Computed values

We ran HSE06 + Boltzmann transport with a constant mean free path on As2 Ba1 Pd2 (I4/mmm) (at the r2SCAN equilibrium geometry) (remark: the same calculation in r2SCAN missed its lab check; so anisotropic that a polycrystal's value can lie far from the mean) and found that its apparent carrier density 1/(e·abs(⟨RH⟩)) at 295 K is 6.17 ×10²² cm⁻³ and its ratio of Hall mobility to mean free path (in nm) at 295 K is 0.553 cm² V⁻¹ s⁻¹.
We ran DFT (r2SCAN) on the Nᵢ-Sb_Si associate in silicon (charge +1, Cs symmetry, local vibrational mode: the 2nd highest of 2) and found that its mode frequency (harmonic) is 802 cm-1, its harmonic vibrational frequency (64-site supercell, single k-point) is 781 cm-1 and its ν̃_harm (¹⁴N → ¹⁵N at the defect's N) is 782 cm-1.
When a Cl atom (bonded to Si of the surface) of reacted WOCl4 (split into Cl3OW (on Ni and Si) and Cl (on Si)) on bare NiSi (010) substrate (Pnma axes, b < a, c) (surface coverage 0.89 nm⁻²) is calculated with r²SCAN ΔSCF on r²SCAN+rVV10 geometries (remark: not checked against measurements; the thin slab distorts; the surface is metastable, as it has a lower form; other products may be lower), the Cl 2p3/2 binding energy shift relative to Cl bonded to W in gas-phase WOCl₄ (work function of the adsorbate-free surface added) is -2.86 eV, the Cl 2p3/2 XPS shift due to initial-state effects, relative to W-bound Cl in WOCl₄ vapor, after adding the work function of the surface without adsorbate is -0.78 eV and the final-state contribution to the Cl 2p3/2 core-level shift relative to Cl bonded to W in gas-phase WOCl₄, with the work function of the adsorbate-free surface added is -2.08 eV.
We ran r²SCAN ΔSCF on r²SCAN+rVV10 geometries on a C atom (bonded to 3 H and N; one of 3 alike) of intact adsorbed NMe3 on dried amorphous SiO2, with strained, exposed Si and 1.4 free OH per nm² (coverage 0.69 per nm²) (remark: its lab check passed, but had no case like this; one small patch, and a learned potential made the glass; the surface is metastable, as it has a lower form) and found that its C 1s core-electron binding energy (CEBE) from the adsorbate-free substrate's vacuum level on a scale anchored to one measured line is 292.37 eV.
When the reaction WOBr2* → WOBr* + Br* on W(110) is calculated with harmonic transition-state theory on r²SCAN+rVV10//rev-vdW-DF2 (remark: the same calculation in rev-vdW-DF2 missed its lab check on barriers; an earlier saddle may be higher), the log10 of the forward rate coefficient in s⁻¹ at 200 °C is 12.9, the log10 of the forward rate coefficient in s⁻¹ at 300 °C is 12.8, the log10 of the forward rate coefficient in s⁻¹ at 400 °C is 12.7 and the lg(k_rev/s⁻¹) at 300 °C, site-normalised, unit coverages is 3.8.
When the second intermediate in the aqueous cleavage of the Si-N bond of Si(NH2)2-NH in the ring Si(NH2)2NH(SiH2NH)2 (a cluster model of silicon nitride) by water (helped by H3PO4) (3 further explicit waters, etchant at 1 mol/L, associative path; at this point: adduct) is calculated with ωB97M-V/SMD//B3LYP-D4, the Wiberg bond index of the Si–N bond to the leaving group is 0.71, the partial charge on the central Si from IAO population analysis is 1.74 e, the IAO charge on the leaving N is -1.18 e and the Si-O Wiberg bond order (new bond) is 0.75.
We ran optB88-vdW//rev-vdW-DF2 on the reaction Mo(CH3NCH2)(N(CH3)2)* → Mo(N(CH3)2)* + CH3NCH2* on Si-terminated Mo3Si(110) (remark: this method puts whole depositions too far uphill) and found that its reaction energy with each species adsorbed separately is 0.56 eV.
When Hᵢ in 3C-silicon carbide (F4̄3m) (3C polytype, charge 0, spin 1/2, about Cs symmetry, nucleus: Si with 4 C at 1.87 to 1.90 Å, 2.71 Å from the atom with the most spin, mean of 3 alike) is calculated with DD-PBE0 on HSE06 geometries (remark: this charge is never the stable one; the cell is far too small for this state; the isotropic part lacks core polarization), the isotropic HFCC of ²⁹Si is -6.04 MHz and the ²⁹Si anisotropic hyperfine parameter b (with A∥ = a + 2b) is -0.54 MHz.
We ran HSE06 on r²SCAN geometries on the O atom (of those within 4 Å) whose 1s level changes most at an O vacancy (charge 0) in amorphous InGaZnO₄ quenched at 270 K/ps (remark: such values missed their lab check; a learned potential made the glass; some sites may ionize in a larger cell; some sites aren't minima in HSE06; some sites include a lasting rearrangement of the glass) and found that its 3-site mean of the magnitude of C_Q = eQV_zz/h for O-17 bound to 2 In and 2 Zn is 2.42 MHz, its size of the quadrupole coupling C_Q of ¹⁷O (mean over the 4 sites where it's bonded to 3 In) is 4.37 MHz and its size of the quadrupole coupling C_Q of ¹⁷O (mean over the 3 sites where it's bonded to 1 In, 1 Ga and 1 Zn) is 5.15 MHz.
When Au on Si's site in β-Si3N4 (P63/m) (net spin 0 μB at charge -1 and 1 μB at charge -2, in a metastable form at charge -2) is calculated with hybrid DFT (HSE06) (remark: the spin is unsure), the ΔQ in the one-dimensional configuration coordinate diagram (-1/-2) is 1.58 amu^½ Å and the maximum atomic displacement between charge states -1 and -2 is 0.12 Å.
When the initial uptake of tricarbonyl(trimethylenemethane)ruthenium after the inhibitor bis(dimethylamino)dimethylsilane (100 Pa; a layer with a one-molecule gap in each cell wherever it stays, which leaves SiOCH with none) on TiN(111), with a full layer of O in the places of the next N, and H on one O in three versus methylated amorphous SiO2 (a model of SiOCH), with 2.8 Si-CH3 and 1.4 OH per nm² (precursor pressure at the surface 10 Pa) is calculated with transition-state theory on optB88-vdW//r²SCAN+rVV10 (no better than guessing on published processes) (remark: r2SCAN+rVV10 missed its lab check on sticking probabilities; first steps on ideal surfaces, not a film's selectivity; one patch of a glass that a learned potential made; the slab may have a lower form; this approach missed its lab check on selectivity; uptake on SiOCH may be too low; uptake on oxidised TiN is rough), the orders of magnitude in uptake-rate ratio, oxidized TiN over SiOCH, at 150 °C is -4.4.
When a pair of neutral Br and Nb atoms in vacuum (zero of energy at infinitely separated atoms, lowest electronic state obtained) is calculated with scalar-relativistic Hartree-Fock (remark: not checked against measurements), the pair potential V(r) at r = 0.3 Å is 9051.4 eV, the pair potential V(r) at r = 0.35 Å is 6050.2 eV, the pair potential V(r) at r = 0.4 Å is 4212.2 eV, the pair potential V(r) at r = 0.45 Å is 3065.4 eV, the pair potential V(r) at r = 0.5 Å is 2230.3 eV and the pair potential V(r) at r = 0.6 Å is 1189.6 eV.
When a Si atom (bonded to 1 H at 1.55 Å, 1 O at 1.68 Å and 3 Si at 2.36 to 2.58 Å; bonded to the added H; 0.6 Å into the Si0.75Ge0.25 from the interface) at interstitial H (charge -1; 0.2 Å into the amorphous SiO2 from the interface) in a stack of SiO2 on Si0.75Ge0.25(001) strained to Si is calculated with r²SCAN ΔSCF on HSE06 geometries (remark: atoms' shifts narrowly missed their lab check; one small model of the interface; the alloy is an ordered stand-in; the frozen core made Si's shifts 12% too large in test molecules), the Si 2p binding energy minus its average over interior sites of the Si₀.₇₅Ge₀.₂₅ without the defect is 0.26 eV.
When the (314̄4) twin boundary of WC-structured MoP is calculated with RPBE (remark: not checked against measurements), the excess energy of the grain boundary per unit area is 1.465 J/m2.
When an unsupported nanowire of diameter 0.95 nm with its axis along [100], made of titanium disilicide (Fddd) (a shortest and c longest, Ti₈Si₁₆ per period, 24 atoms in total) is calculated with RPBE on rescaled r²SCAN geometries (remark: this method missed its lab check on elements' work functions; partly reconstructed from the ideal cut), the electron work function is 3.99 eV.
When gas-phase fragmentation of the AlF₃⁻ anion to F⁻ and neutral AlF₂ is calculated with ωB97M-V//ωB97X-D3(BJ) (remark: not checked against measurements), the fragmentation energy at 0 K is 4.14 eV.
When the reaction Ti(Cp)* → Ti(cyclo[CCHCHCHCH])* + H* on N/Ti-terminated TiN(100) is calculated with harmonic transition-state theory on optB88-vdW//rev-vdW-DF2 (remark: the same calculation in rev-vdW-DF2 missed its lab check on barriers), the log10 of the forward rate coefficient in s⁻¹ at 200 °C is -2.4, the log10 of the forward rate coefficient in s⁻¹ at 300 °C is 0.1, the log10 of the forward rate coefficient in s⁻¹ at 400 °C is 1.9 and the lg(k_rev/s⁻¹) at 300 °C, site-normalised, unit coverages is 7.0.
We ran ωB97M-V//ωB97X-D3(BJ) on the gas-phase dissociation Ge(NMe2)2⁻ → Ge(NMe2)⁻ + NMe2 (remark: not checked against measurements; a ground state's spin is unsure) and found that its fragmentation energy at 0 K is 2.63 eV.
We ran RPBE//rev-vdW-DF2 on the reaction H2* → 2 H* on Si-terminated tetragonal MoSi2(112) precovered with 16.9 F per nm² (1.24 nm² cell) (remark: the barrier may be too high, as the path starts above the reactants' lowest state; the surface itself rearranges; the layer rearranges into a higher form than its reference, and a lower one may exist; may include a further rebuilding of the surface; the saddle is mainly another motion than the bond's breaking) and found that its apparent activation energy relative to the gas-phase reactant is 1.48 eV.
When the gas-phase dissociative electron attachment e⁻ + Fe(CO)3(NMe3) → Fe(CO)2(NMe3)⁻ + CO is calculated with B2GP-PLYP-D3(BJ)//ωB97X-D3(BJ) (remark: not checked against measurements; the double hybrid and the other functionals disagree; spin-contaminated; a ground state's spin is unsure), the thermodynamic energy threshold E_thr at 0 K is 2.19 eV.
When the elementary step RuH(PF₃)₄* + * → Ru(PF₃)₄* + H* on RuAl(100) with Al termination is calculated with r²SCAN+rVV10//rev-vdW-DF2 (remark: the same calculation in rev-vdW-DF2 missed its lab check; only an estimate, as no saddle converged), the Ea from the adsorbed reactant is 0.53 eV.
We ran HSE06-D3(BJ)//r²SCAN+rVV10 on the reaction H* + H* → H2(g) (recombinative desorption) at two neighbouring top atoms (Ga-H and Ga-H) on H-covered GaN(0001), with one Mg atom in the nearest like top site that isn't bonded to the site (fractional H surface coverage 0.75, slab supercell with 1.05 nm² surface area per side) (remark: r2SCAN+rVV10 missed its lab check on barriers; a higher saddle may lie on the way; other bonds change too; the saddle covers only a later part of the step; the surface rearranged as it relaxed) and found that its activation energy is 0.98 eV and its reverse activation energy from the adsorbed products is 0.92 eV.
When a surface Ir atom (bonded to 2 H and 9 Ir; 1.1 Å below the adsorbate-free surface's top heavy atom) beside reacted H2 (split into 2 × H (on Ir)) on Ir(111)-(2×2) with 0.25 ML of O in fcc sites (surface coverage 0.98 nm⁻²) is calculated with RPBE ΔSCF on r²SCAN+rVV10 geometries (remark: other products may be lower), the binding energy of the Ir 4f7/2 photoemission line (zero at the Fermi level, calibrated using one measured line) is 60.51 eV and the Ir 4f7/2 BE shift from the substrate signal is -0.30 eV.
We ran r²SCAN with semicore states on an O atom (bonded to 2 Ga and 2 Zn at 1.91 to 2.13 Å) in a-In–Ga–Zn–O with cation ratio In:Ga:Zn = 2:1:1 (quenched sample no. 2, free of defects) (remark: such values missed their lab check; a learned potential made the glass; the sign means little, as η is near 1) and found that its C_Q (e²qQ/h) of ¹⁷O is -2.51 MHz.